{"compound": "rutile TiO2 with 4 interstitial H and 1 Ti vacancy in 16 formula units", "system": "lowest arrangement found, stress-free, space group C2/m, the ideal rutile cell's axes a ≤ b", "method": "DFT (LDA)", "remark": "the same calculation in r2SCAN+rVV10 missed its lab check; functionals disagree on whether it's polar; undoped rutile TiO2 comes out much too soft", "soft-mode frequency along the a axis [cm^-1]": 160, "soft-mode frequency along the b axis [cm^-1]": 160, "frequency of the c-polarised soft phonon [cm^-1]": 77, "soft-mode share of the a-axis lattice permittivity": 0.31, "soft-mode share of the b-axis lattice permittivity": 0.31, "ratio of the soft-mode dielectric strength to the ionic permittivity along c": 0.37}
{"compound": "amorphous In-Zn-O with In:Zn = 1:1", "system": "O atom (neighbours Zn at 1.89 Å (which has 4 O), Zn at 1.90 Å (4 O), In at 2.04 Å (4 O); 3.15 Å from the defect) at an O vacancy (charge +1; the missing O was bonded to 1 In and 3 Zn; nearest metals In at 1.8 Å, Zn at 1.9 Å, Zn at 2.2 Å, Zn at 2.6 Å and Zn at 3.3 Å)", "method": "HSE06 on r2SCAN geometries", "remark": "not checked against measurements; a learned potential made the glass; it may ionize in a larger cell; this form is never the stable one in HSE06", "contact hyperfine parameter for O-17 [MHz]": -32.3, "principal ¹⁷O hyperfine coupling constant of smallest magnitude [MHz]": -22.9, "principal ¹⁷O hyperfine coupling constant of intermediate magnitude [MHz]": -23.1, "largest-magnitude ¹⁷O A-tensor principal component [MHz]": -51.0}
{"compound": "clean monoclinic HfO₂(1̄11) slab", "system": "surface O atom (bonded to O and 2 Hf; 1.5 Å below the adsorbate-free surface's top heavy atom; one of 2 alike) beside reacted XeF2 (split into Xe (on Hf) and 2 × F (on Hf)), coverage 0.76 per nm²", "method": "r2SCAN+rVV10", "remark": "other products may be lower", "O-O bond distance [Å]": 1.46, "O–Hf bond length [Å]": 2.26}
{"compound": "the fcc Ir(111) / 7 atomic planes of bcc Mo(110) / fcc Ir(111) junction", "system": "listed from the bottom up, matched at 15:14:15 surface cells, strained by up to 1.4%, each crystal's close-packed rows turned from the last one's by 11° then 11°, the two leads aligned", "method": "DFT-r2SCAN", "remark": "an idealized interface", "net Bader charge per unit area of the lower Ir [e/nm²]": -4.9, "electrons lost per unit area by the Mo (Bader analysis, negative if gained) [e/nm²]": 9.8, "areal Bader charge density of the top Ir [e/nm²]": -4.9}
{"compound": "Mo", "system": "migration of the Ga_Mo–Vac_Mo pair, path: the lowest for long-range travel", "method": "RPBE", "remark": "the same calculation in PBEsol missed its lab check", "pressure derivative of the migration barrier, dE_m/dP [Å3]": 0.0, "biaxial strain sensitivity of the activation energy for migration, (110) plane, tension positive, signed minimum over orientations [meV/%]": -47, "dE_m/dε for in-plane biaxial strain, (110) plane (ε > 0 in tension, max. over orientations) [meV/%]": 43, "minimum strain derivative of the migration barrier over orientations, uniaxial stress along [100] (tensile strain positive) [meV/%]": -19, "maximum strain derivative of the migration barrier over orientations, uniaxial stress along [100] (tensile strain positive) [meV/%]": 10}
{"compound": "Sr₃Ti₂O₇:La,Sc (RP structure, 2 La_Sr and 2 Sc_Ti per 2 f.u.)", "system": "lowest arrangement found, stress-free, space group P-1, the ideal Ruddlesden-Popper cell's axes a ≤ b", "method": "DFT (LDA)", "remark": "not checked against measurements", "length of lattice vector a [Å]": 3.929, "b-axis length [Å]": 3.955, "c-axis lattice constant [Å]": 20.040, "cell volume per formula unit [Å3]": 155.72, "avg. ∠M–X–M (X = anion linking MX₆ octahedra) [degrees]": 167.1, "greatest deviation of any interaxial angle from 90° [degrees]": 0.3}
{"compound": "amorphous InGaZnO4 with 6.9 OH per nm²", "system": "reaction O-H* + O-Zr(C5H5)(NMe2)2* → (O)2Zr(C5H5)(NMe2)* + HNMe2 (later ligand exchange; following O-H* + ZrCp(NMe2)3 → O-Zr(C5H5)(NMe2)2* + HNMe2; the grafted Zr is bonded to two O of the surface), 1.16 nm² cell", "method": "r2SCAN+rVV10", "remark": "not checked against measurements; one patch of a glass that a learned potential made", "ΔE_r at the best site identified, products at infinite separation [eV]": 0.90}
{"compound": "Si", "space_group": "Fd3̄m", "system": "PKA on the Si sublattice, bonded to 4 Si, 144-atom cell at 0 K, kicked along [1 0.47 0.85], 16° from pointing at a bonded neighbour, on a line that passes 0.7 Å from the Si atom 2.3 Å ahead", "method": "r2SCAN molecular dynamics", "largest single-atom E_kin excluding the struck atom, following a recoil of 6.91 eV [eV]": 3.6, "largest single-atom E_kin excluding the struck atom, following a recoil of 8.29 eV [eV]": 4.4, "largest single-atom E_kin excluding the struck atom, following a recoil of 9.95 eV [eV]": 5.4, "largest single-atom E_kin excluding the struck atom, following a recoil of 11.9 eV [eV]": 6.7, "largest single-atom E_kin excluding the struck atom, following a recoil of 13.1 eV [eV]": 7.4, "largest single-atom E_kin excluding the struck atom, following a recoil of 14.3 eV [eV]": 8.2}
{"compound": "Ru(cod)(CO)2 adsorbed on Ru(0001)", "system": "cod: 1,5-cyclooctadiene", "method": "rev-vdW-DF2", "remark": "this method missed its lab check", "formation energy relative to Ru(s), CH₄(g), H₂O(g) and H₂(g) [eV]": 8.62}
{"compound": "the reaction Ir(cod)(Cp)* + H* → Ir(cod)* + CpH* on Ir(211)", "system": "cod: 1,5-cyclooctadiene", "method": "optB88-vdW//rev-vdW-DF2", "remark": "this method puts whole depositions too far uphill", "Δ_rE for separately adsorbed species [eV]": -3.30}
{"compound": "anatase (TiO₂)", "system": "vanadium-on-Ti substitution", "method": "r2SCAN with HSE06 band edges", "remark": "this method missed its lab check", "highest stable defect charge state [e]": 1, "q_min (lowest stable charge state) [e]": -1}
{"compound": "gaseous SOF2", "system": "name: thionyl fluoride", "method": "ωB97M-V//ωB97X-D3(BJ)", "O(2p) character of the hole left by vertical ionisation [%]": 53, "F(2p) character of the hole left by vertical ionisation [%]": 17, "S(3s) character of the hole left by vertical ionisation [%]": 14, "S(3p) character of the hole left by vertical ionisation [%]": 12, "share of the vertical-ionization hole orbital not accounted for by the isolated atoms' occupied shells [%]": 4, "root-mean-square radius of the orbital emptied on vertical ionisation [Å]": 1.4}
{"compound": "a-In–Ga–Zn–O with cation ratio In:Ga:Zn = 3:1:2", "system": "In atom (bonded to 5 O at 2.07 to 2.28 Å), defect-free, quenched sample 4", "method": "LAK on r2SCAN geometries", "remark": "such values missed their lab check, which had only other elements; a learned potential made the glass", "¹¹⁵In quadrupolar coupling constant C_Q [MHz]": -294}
{"compound": "amorphous Ga-Zn-O with Ga:Zn = 1:2", "system": "Ga atom (bonded to 4 O; 2.05 Å from the defect) at an O vacancy (charge +2; the missing O was bonded to 2 Ga and 2 Zn; nearest metals Ga at 2.1 Å, Zn at 2.4 Å, Zn at 2.8 Å, Ga at 3.0 Å and Zn at 3.4 Å)", "method": "DFT-r2SCAN", "remark": "such values missed their lab check; a learned potential made the glass; includes a lasting rearrangement of the glass", "⁷¹Ga C_Q [MHz]": 15.8, "EFG tensor asymmetry": 0.73}
{"compound": "ζ-Nb₂O₅", "system": "Siᵢ", "method": "r2SCAN with HSE06 band edges + a polaron self-interaction correction", "remark": "a lower state may be missing; such peaks were too low in GaN", "luminescence peak if a centre of charge +3 captures a hole radiatively [eV]": 2.23}
{"compound": "regular Si-O bond near the interface of SiO2 on Si0.75Ge0.25(001) strained to Si", "system": "0.6 Å into the Si0.75Ge0.25 from interface 1, total charge 0, reaction: Si-O + H2O → Si-OH + H-O", "method": "DFT-r2SCAN", "remark": "one path at one site in one model; the products have a lower arrangement; not checked against measurements", "backward barrier [eV]": 0.21, "reaction energy [eV]": 1.43}
{"compound": "Ge (Fd-3m) with Si on 3.12% of the Ge sites (1.4×10²¹ cm⁻³)", "system": "periodic array of neutral dopants, at the undoped r2SCAN lattice, no spin-orbit coupling, conduction band edge taken at L", "method": "HSE06 on r2SCAN geometries", "remark": "not checked against measurements; the band edge that is followed isn't the host's outermost in this method", "theoretical intrinsic band gap of the host material [eV]": 0.733}
{"compound": "free-standing h-BN monolayer with an Al adatom", "method": "r2SCAN+rVV10", "remark": "not checked against measurements", "formation energy of the neutral defect relative to bulk fcc Al [eV]": 3.44}
{"compound": "MgO", "space_group": "Fm-3m", "system": "interstitial H next to interstitial H, charge 0, C3v symmetry, local vibrational mode: the 2nd highest of 4, a hindered rotation of H2, far from harmonic, 2-fold degenerate", "method": "DFT-r2SCAN", "remark": "the structure may be metastable in r2SCAN; the structure changed as it relaxed", "harmonic vibrational frequency [cm^-1]": 1614, "harmonic frequency calculated in the 78-atom host supercell with one k-point [cm^-1]": 1620, "harmonic wavenumber with deuterium substituted for both of the defect's hydrogen atoms [cm^-1]": 1145}
{"compound": "SiO₂ (amorphous, surface OH: 4.1 nm⁻²)", "system": "band of the wag of SiH2 bonded to I and O (one mode per cell) at the reacting site after the step O-H* + SiH2I2 → O-SiH2I* + HI, 1.5 nm² cell", "method": "DFT-PBEsol", "remark": "such values missed their lab check in r2SCAN+rVV10; one small patch, and a learned potential made the glass; the product may have lower forms", "harmonic frequency [cm^-1]": 818}
{"compound": "amorphous In-Ga-O with In:Ga = 1:2", "system": "O atom (bonded to 2 In and 1 Ga; 3.51 Å from the defect) at an O vacancy (charge +2; the missing O was bonded to 1 In and 2 Ga; nearest metals Ga at 1.8 Å, Ga at 2.2 Å, In at 2.7 Å, Ga at 3.5 Å and Ga at 3.5 Å)", "method": "DFT-r2SCAN", "remark": "such values missed their lab check; a learned potential made the glass; includes a lasting rearrangement of the glass", "nuclear quadrupole coupling constant C_Q of ¹⁷O [MHz]": 4.91, "EFG tensor asymmetry": 0.48}
{"compound": "chlorine incorporated in place of oxygen in an amorphous In-Zn-O network (In-to-Zn ratio of 1 to 5)", "system": "at an O site originally bonded to Zn at 1.94 Å, Zn at 1.94 Å, Zn at 2.03 Å, Zn at 2.14 Å, Fermi level at the conduction band minimum, against ½Cl2 and ½O2", "method": "DFT-r2SCAN", "remark": "a learned potential made the glass; not checked against measurements; one site in one model", "E_f (q = +1) [eV]": 0.52}
{"compound": "Σ5 (310)[001] symmetric tilt coincidence-site-lattice boundary in CsCl-type NiAl with Cu occupying the Ni site", "system": "substituting on the most open Ni site, one solute atom per 0.78 nm²", "method": "DFT-r2SCAN", "remark": "not checked against measurements", "segregation energy E_seg (zero: solute substituting in bulk NiAl, negative: bound) [eV]": -0.13}
{"compound": "polar orthorhombic (Pca2_1) HfO₂, Ce on 12.5% of cation sites, dopants filling adjacent cation planes in turn, planes normal to the polar phase's c axis", "system": "stress-free, Hf28Ce4O64 cell, single domain, axis 1 the long one and 3 along the polarization as counted from fluorite", "method": "DFT-HSE06", "remark": "not checked against measurements", "C44 [GPa]": 93, "C55 [GPa]": 78, "C66 [GPa]": 120}